We ran DFT (r2SCAN) on neutral O_{i} in AlC2HfNb2 in P63/mmc (48-atom supercell, elemental reference states) and found that its formation energy is -2.32 eV.
We ran AM05 on Nb9Ni2Pt16 in C2/m (two widely spaced dopants) and found that its density of electronic states g(E) within roughly 0.4 eV on either side of the Fermi level is 0.597 states/eV per atom.
We ran DFT (LDA) on neutral V_{Ga} in ordered In0.5Ga0.5S0.5Se0.5 in Pmn21 (32-atom supercell, elemental reference states) (remark: doubtful: it includes the strain energy of another functional's geometry) and found that its formation energy is 3.30 eV.
We ran M08-HX on neutral V_{Ca} (site 2 of 2) in AgCa2Cl6Li in R3 (30 atoms per supercell) (remark: doubtful) and found that its calculated maximum bandgap in the neighbourhood of the Fermi energy is 3.302 eV and its net spin magnetic moment per cell is 2 Bohr magnetons.